crystal; system; theory; remark; core-level O 1s binding-energy shift (relative to its element's mean in the defect-free film) [eV]
amorphous InGaZnO4 of low density (5.53 g/cm³); "O atom (of a hydroxyl; neighbours Zn at 1.87 Å (which has 4 O), Zn at 1.93 Å (4 O); H at 0.989 Å; 0.99 Å from the defect) at interstitial H (charge +1; as a hydroxyl; nearest metals Zn at 2.4 Å, Zn at 2.5 Å, Zn at 2.7 Å, In at 3.1 Å and Ga at 3.4 Å)"; r²SCAN ΔSCF; "a learned potential made the glass; includes a lasting rearrangement of the glass; without the cell's charged background, about 0.2 eV higher per unit of positive charge"; 0.62